{"formula": "clean W(110) surface", "case": "reaction Mo(NtBu)2(NMe2)2 → Mo(NtBu)(NMe2)2* + NtBu* (Mo(NtBu)2(NMe2)2 = bis(tert-butylimido)bis(dimethylamido)molybdenum) at a full inhibitor layer of bis(dimethylamino)dimethylsilane (bound by SiMe2(NMe2)2 → SiC4H12N* + C2H6N*; 1.3 per nm²), 1.48 nm² supercell, gas pressure 10 Pa", "xc": "transition-state theory on optB88-vdW//r2SCAN+rVV10", "remark": "not checked against measurements; from a constrained structure, not a true saddle; the final products' energy is unknown; the inhibitors move aside, over an unknown barrier; with estimated vibrations", "log10 of the net rate per site in s⁻¹, ignoring competing reactions (150 °C)": -60.2, "log10 of the net rate per site in s⁻¹, ignoring competing reactions (250 °C)": -50.0, "log10 of the net rate per site in s⁻¹, ignoring competing reactions (350 °C)": -43.0}
{"formula": "methylated amorphous SiO2 as a model for SiOCH, with 2.8 Si–CH3 nm⁻² and 1.4 OH nm⁻²", "case": "reaction O-H* + Hf(MeCp)2Me2 → O-Hf(MeCp)Me2* + MeCpH (Hf(MeCp)2Me2 = dimethylbis(methylcyclopentadienyl)hafnium), 1.45 nm² supercell, gas pressure 10 Pa", "xc": "transition-state theory on r2SCAN+rVV10", "remark": "this method missed its lab check on sticking probabilities; one patch of a glass that a learned potential made; the slab may have a lower form; with estimated vibrations", "log10 of the net rate per site in s⁻¹, ignoring competing reactions (150 °C)": -8.5, "log10 of the net rate per site in s⁻¹, ignoring competing reactions (250 °C)": -7.4, "log10 of the net rate per site in s⁻¹, ignoring competing reactions (350 °C)": -6.6, "log10 of the net rate per site in s⁻¹, ignoring competing reactions (450 °C)": -6.0}
{"formula": "Ru(0001) precovered with one monolayer of H in threefold fcc hollows", "case": "reaction MoO2Cl2 → MoOCl2* + O*, 1.01 nm² supercell, gas pressure 10 Pa", "xc": "transition-state theory on rev-vdW-DF2//r2SCAN+rVV10", "remark": "this method missed its lab check on sticking probabilities; another reaction may be faster; the product can fall back, so it assumes a further step that takes 1 s", "log10 of the net rate per site in s⁻¹, ignoring competing reactions (150 °C)": -19.3, "log10 of the net rate per site in s⁻¹, ignoring competing reactions (250 °C)": -18.1, "log10 of the net rate per site in s⁻¹, ignoring competing reactions (350 °C)": -17.2, "log10 of the net rate per site in s⁻¹, ignoring competing reactions (450 °C)": -16.6}
{"formula": "a-WO3 with 4.1 OH/nm² (W native oxide model)", "case": "reaction [C4H9S]* + MoCl5 → Cl* + [C4H9S]MoCl4 at a full inhibitor layer of butanethiol (bound by BuSH + OH* → C4H9S* + H2O; 4.1 per nm²), 1.46 nm² supercell, gas pressure 10 Pa", "xc": "transition-state theory on r2SCAN+rVV10", "remark": "not checked against measurements; a lower path may exist; a structure isn't fully relaxed; an unconfirmed saddle; one patch of a glass that a learned potential made; other bonds change too; with estimated vibrations", "log10 of the net rate per site in s⁻¹, ignoring competing reactions (250 °C)": -4.3, "log10 of the net rate per site in s⁻¹, ignoring competing reactions (400 °C)": -3.4, "log10 of the net rate per site in s⁻¹, ignoring competing reactions (550 °C)": -2.8}
{"formula": "OH-terminated amorphous HfO2 (6.7 OH nm⁻²)", "case": "reaction Hf(NMe2)4 → HfC8H24N4(H)* (in which the surface's O-H bond parts, with what it took from the surface in brackets; Hf(NMe2)4 = tetrakis(dimethylamido)hafnium) at a full inhibitor layer of (diethylamino)trimethylsilane (bound by SiMe3(NEt2) + H* → SiC3H9* + C4H11N; 2.5 per nm²), less one molecule per cell,, 1.19 nm² supercell, gas pressure 10 Pa", "xc": "transition-state theory on ωB97M-V//r2SCAN+rVV10", "remark": "not checked against measurements; a product has no bond to the surface, and might desorb; one patch of a glass that a learned potential made; the product can fall back, so it assumes a further step that takes 1 s; with estimated vibrations", "log10 of the net rate per site in s⁻¹, ignoring competing reactions (150 °C)": -11.8, "log10 of the net rate per site in s⁻¹, ignoring competing reactions (250 °C)": -13.5, "log10 of the net rate per site in s⁻¹, ignoring competing reactions (350 °C)": -14.7}
{"formula": "clean Mo(110) surface", "case": "reaction [C6H5N]H* + GaMe3 → [C6H5N]GaMe2* + CH4 (GaMe3 = trimethylgallium) at a full inhibitor layer of aniline (bound by aniline → C6H6N* + ½ H2; 2.6 per nm²), 1.54 nm² supercell, gas pressure 10 Pa", "xc": "transition-state theory on rev-vdW-DF2//r2SCAN+rVV10", "remark": "not checked against measurements; with estimated vibrations", "log10 of the net rate per site in s⁻¹, ignoring competing reactions (150 °C)": -12.0, "log10 of the net rate per site in s⁻¹, ignoring competing reactions (250 °C)": -10.0, "log10 of the net rate per site in s⁻¹, ignoring competing reactions (350 °C)": -8.5}
{"formula": "amorphous MoO3 with an OH density of 4.1 nm⁻², as a model of native Mo oxide", "case": "reaction hexyne → C6H10* (in which its C bonds to the surface's O; hexyne = 3-hexyne), 1.46 nm² supercell, gas pressure 10 Pa", "xc": "transition-state theory on HSE06-D3(BJ)//r2SCAN+rVV10", "remark": "r2SCAN+rVV10 missed its lab check on sticking probabilities; one patch of a glass that a learned potential made; the path was followed in a higher electronic state; with estimated vibrations", "log10 of the net rate per site in s⁻¹, ignoring competing reactions (150 °C)": -9.3, "log10 of the net rate per site in s⁻¹, ignoring competing reactions (250 °C)": -7.7, "log10 of the net rate per site in s⁻¹, ignoring competing reactions (350 °C)": -6.5, "log10 of the net rate per site in s⁻¹, ignoring competing reactions (450 °C)": -5.7}
{"formula": "a-Si3N4 surface bearing 4.3 NH2 groups and 4.3 NH groups per nm²", "case": "reaction benzotriazole → C6H4N3* + H* (by N-H scission, opening one of the surface's Si-N bonds), 1.16 nm² supercell, gas pressure 10 Pa", "xc": "transition-state theory on rev-vdW-DF2//r2SCAN+rVV10", "remark": "this method missed its lab check on sticking probabilities; its edge-sharing tetrahedra may be unusually reactive; one patch of a glass that a learned potential made; the product can fall back, so it assumes a further step that takes 1 s; the slab has a lower form; with estimated vibrations", "log10 of the net rate per site in s⁻¹, ignoring competing reactions (150 °C)": -5.2, "log10 of the net rate per site in s⁻¹, ignoring competing reactions (250 °C)": -6.7, "log10 of the net rate per site in s⁻¹, ignoring competing reactions (350 °C)": -7.8, "log10 of the net rate per site in s⁻¹, ignoring competing reactions (450 °C)": -8.5}
{"formula": "OH-terminated amorphous Al2O3 (7.2 OH nm⁻²)", "case": "reaction Mo(CO)6 → Mo(CO)5* + CO at a full inhibitor layer of (dimethylamino)trimethylsilane (bound by SiMe3(NMe2) + H* → SiC3H9* + C2H7N; 2.7 per nm²), less one molecule per cell,, 1.11 nm² supercell, gas pressure 10 Pa", "xc": "transition-state theory on HSE06-D3(BJ)//r2SCAN+rVV10", "remark": "not checked against measurements; one patch of a glass that a learned potential made; the slab has a lower form; with estimated vibrations", "log10 of the net rate per site in s⁻¹, ignoring competing reactions (150 °C)": -8.4, "log10 of the net rate per site in s⁻¹, ignoring competing reactions (250 °C)": -7.0, "log10 of the net rate per site in s⁻¹, ignoring competing reactions (350 °C)": -6.1}
{"formula": "TiN(100) (clean surface)", "case": "reaction [C4H7O]* + Mo(NtBu)2(NMe2)2 → NMe2* + [C4H7O]Mo(NtBu)2(NMe2)* (Mo(NtBu)2(NMe2)2 = bis(tert-butylimido)bis(dimethylamido)molybdenum) at a full inhibitor layer of butanal (bound by butanal → C4H7O* + ½ H2; 5.6 per nm²), less one molecule per cell,, 1.78 nm² supercell, gas pressure 10 Pa", "xc": "transition-state theory on rev-vdW-DF2//r2SCAN+rVV10", "remark": "not checked against measurements; a product has no bond to the surface, and might desorb; an unconfirmed saddle; other bonds change too; with estimated vibrations", "log10 of the net rate per site in s⁻¹, ignoring competing reactions (150 °C)": -29.6, "log10 of the net rate per site in s⁻¹, ignoring competing reactions (250 °C)": -25.3, "log10 of the net rate per site in s⁻¹, ignoring competing reactions (350 °C)": -22.4}
{"formula": "wurtzite CoO(0001) with 5.7 bridging OH per nm² (a model of cobalt's native oxide)", "case": "reaction OH* + BuSH → SBu* + H2O (BuSH = butanethiol), 1.40 nm² cell, gas at 10 Pa", "xc": "transition-state theory on HSE06-D3(BJ)//r2SCAN+rVV10", "remark": "r2SCAN+rVV10 missed its lab check on sticking probabilities; includes a rearrangement of the surface", "log10 of the net rate per site in s⁻¹, ignoring competing reactions (150 °C)": 4.4, "log10 of the net rate per site in s⁻¹, ignoring competing reactions (250 °C)": 4.4, "log10 of the net rate per site in s⁻¹, ignoring competing reactions (350 °C)": 4.3, "log10 of the net rate per site in s⁻¹, ignoring competing reactions (450 °C)": 4.3}
{"formula": "Cu2O(100) model of the Cu native oxide, with 5.6 bridging OH sites per nm²", "case": "reaction Mo(cht)(CO)3 → C10H7MoO3* + H* (by C-H scission; Mo(cht)(CO)3 = tricarbonyl(cycloheptatriene)molybdenum), 1.43 nm² supercell, gas pressure 10 Pa", "xc": "transition-state theory on optB88-vdW//r2SCAN+rVV10", "remark": "r2SCAN+rVV10 missed its lab check on sticking probabilities; a by-product's leaving isn't counted; the product can fall back, so it assumes a further step that takes 1 s; with estimated vibrations", "log10 of the net rate per site in s⁻¹, ignoring competing reactions (150 °C)": -19.1, "log10 of the net rate per site in s⁻¹, ignoring competing reactions (250 °C)": -18.4, "log10 of the net rate per site in s⁻¹, ignoring competing reactions (350 °C)": -17.9, "log10 of the net rate per site in s⁻¹, ignoring competing reactions (450 °C)": -17.5}
{"formula": "OH-terminated amorphous TiO2 (4.1 OH nm⁻²)", "case": "reaction O-H* + MoCl5 → O-MoCl4* + HCl at a full inhibitor layer of bis(dimethylamino)dimethylsilane (bound by SiMe2(NMe2)2 + H* → SiC4H12N* + C2H7N; 2.0 per nm²), 1.46 nm² supercell, gas pressure 10 Pa", "xc": "transition-state theory on rev-vdW-DF2//r2SCAN+rVV10", "remark": "not checked against measurements; one patch of a glass that a learned potential made; the adsorbed precursor is ionized, so this holds only at about one per cell; with estimated vibrations", "log10 of the net rate per site in s⁻¹, ignoring competing reactions (250 °C)": 0.8, "log10 of the net rate per site in s⁻¹, ignoring competing reactions (400 °C)": 0.5, "log10 of the net rate per site in s⁻¹, ignoring competing reactions (550 °C)": 0.4}
{"formula": "OH-terminated amorphous Ta2O5 (4.7 OH nm⁻²)", "case": "reaction [C5H7O2]* + HfCl4 → Cl* + [C5H7O2]HfCl3* at a full inhibitor layer of acetylacetone (enol) (bound by Hacac + OH* → C5H7O2* + H2O; 3.1 per nm²), less one molecule per cell,, 1.27 nm² supercell, gas pressure 10 Pa", "xc": "transition-state theory on ωB97M-V//r2SCAN+rVV10", "remark": "not checked against measurements; a higher saddle may lie on the way; from a constrained structure, not a true saddle; one patch of a glass that a learned potential made; the product can fall back, so it assumes a further step that takes 1 s; the slab has a lower form; with estimated vibrations", "log10 of the net rate per site in s⁻¹, ignoring competing reactions (150 °C)": -19.7, "log10 of the net rate per site in s⁻¹, ignoring competing reactions (250 °C)": -15.9, "log10 of the net rate per site in s⁻¹, ignoring competing reactions (350 °C)": -13.3}
{"formula": "Si(110), with one H on each top Si atom", "case": "reaction Si-H* + AsH3 → Si-AsH2* + H2, 1.25 nm² cell, gas at 10 Pa", "xc": "transition-state theory on rev-vdW-DF2//r2SCAN+rVV10", "remark": "this method missed its lab check on sticking probabilities", "log10 of the net rate per site in s⁻¹, ignoring competing reactions (150 °C)": -19.3, "log10 of the net rate per site in s⁻¹, ignoring competing reactions (250 °C)": -15.3, "log10 of the net rate per site in s⁻¹, ignoring competing reactions (350 °C)": -12.5, "log10 of the net rate per site in s⁻¹, ignoring competing reactions (450 °C)": -10.5}
{"formula": "disordered RuO2 layer on Ru(0001), with 3.8 OH per nm² (a model of ruthenium's native oxide)", "case": "reaction O-H* + Ru(tmm)(CO)3 → O-Ru(CO)3(tmm·H)* (Ru(tmm)(CO)3 = tricarbonyl(trimethylenemethane)ruthenium) at a full inhibitor layer of aniline (bound by aniline + OH* → C6H6N* + H2O; 3.8 per nm²), less one molecule per cell,, 1.57 nm² cell, gas at 10 Pa", "xc": "transition-state theory on optB88-vdW//r2SCAN+rVV10", "remark": "not checked against measurements; its electronic state is in doubt; one patch of a glass that a learned potential made; other bonds change too; the product can fall back, so it assumes a further step that takes 1 s; with estimated vibrations", "log10 of the net rate per site in s⁻¹, ignoring competing reactions (150 °C)": -8.4, "log10 of the net rate per site in s⁻¹, ignoring competing reactions (250 °C)": -9.5, "log10 of the net rate per site in s⁻¹, ignoring competing reactions (350 °C)": -10.2}
{"formula": "hydroxylated m-ZrO2(-111) with 4.5 × 10¹⁴ bridging OH/cm²", "case": "reaction MoO2Cl2 → MoO2Cl* + Cl*, 1.33 nm² supercell, gas pressure 10 Pa", "xc": "transition-state theory on rev-vdW-DF2//r2SCAN+rVV10", "remark": "this method missed its lab check on sticking probabilities; includes a rearrangement of the surface; other bonds change too; the product can fall back, so it assumes a further step that takes 1 s; with estimated vibrations", "log10 of the net rate per site in s⁻¹, ignoring competing reactions (150 °C)": -0.9, "log10 of the net rate per site in s⁻¹, ignoring competing reactions (250 °C)": -0.7, "log10 of the net rate per site in s⁻¹, ignoring competing reactions (350 °C)": -0.7, "log10 of the net rate per site in s⁻¹, ignoring competing reactions (450 °C)": -0.7}
{"formula": "bare Cu(111)", "case": "reaction Mo(cht)(CO)3 → C10H7MoO3* + H* (by C-H scission; Mo(cht)(CO)3 = tricarbonyl(cycloheptatriene)molybdenum), 0.88 nm² cell, gas at 10 Pa", "xc": "transition-state theory on rev-vdW-DF2//r2SCAN+rVV10", "remark": "this method missed its lab check on sticking probabilities; assumes that the H is carried off; crowded by its periodic images; the adsorbed molecule has a nearly broken bond", "log10 of the net rate per site in s⁻¹, ignoring competing reactions (150 °C)": 1.5, "log10 of the net rate per site in s⁻¹, ignoring competing reactions (250 °C)": 1.0, "log10 of the net rate per site in s⁻¹, ignoring competing reactions (350 °C)": 0.6, "log10 of the net rate per site in s⁻¹, ignoring competing reactions (450 °C)": 0.5}